First-principles data

Task: estimate the r2SCAN+rVV10 result for a neutral Ni-on-Sb antisite in Ni6Sb (P4/mmm, tetragonal) (simulation box of 28 atoms).
Answer: mean density of states in a window of roughly ±0.4 eV centred on E_F 1.025 states/eV per atom, electron spin polarization in an energy window around E_F -62.04 %, total magnetic moment per cell 14.49 Bohr magnetons and largest atomic spin magnetic moment 0.904 Bohr magnetons

Task: estimate the PBEsol result for the (110) surface plane of HgCd3Se4 (Pmn21, orthorhombic) (d_slab = 11.3 Å).
Answer: ionization energy 5.62 eV

Q: What does PET-OMat-S (machine-learned potential) give for La2CrFeB8 (Amm2)?
A: The volume per atom is 10.7 Å³ per atom.

Task: estimate the PBEsol result for the (110) surface plane of SnCdPb2Te4 (P4mm, tetragonal) (d_slab = 12.6 Å).
Answer: γ_surf 0.20 J/m2

Q: What does PBEsol give for the (110) surface of Hf4ZrC5 (I4/mmm) (4.6 Å film)?
A: The electron work function is 3.12 eV.

Task: estimate the PBEsol result for a B-for-Si substitution (site 4 of 8) in SnGeSi4 (Pm, monoclinic) (1 in every 16 substituted) (remark: doubtful).
Answer: ΔE_sub 0.69 eV

Task: estimate the PET-OMAD-S (machine-learned potential) result for a Zn-for-Cd substitution (site 4 of 6) in HgCd6Se7 (R3m, rhombohedral) (1 in every 18 substituted).
Answer: ΔE_sub -0.13 eV

Q: What does PBEsol give for Zr substituting for Sc (site 1 of 2) in Sc3Te4 (Cmmm) (1 in 12)?
A: The mean density of states in a window of roughly ±0.4 eV centred on E_F is 0.404 states/eV per atom.